DFT results

r2SCAN meta-GGA gives a Sb_{i}^{0} center in Bi1 Ge1 Sb1 Te4 [#3] (supercell size: 28 atoms) a maximum host-atom displacement of 0.338 angstrom.

r2SCAN meta-GGA gives a V_{Ir}^{0} center in Ca3 Ga1 Ir2 [#167] (supercell size: 24 atoms) a maximum host-atom displacement of 0.167 angstrom.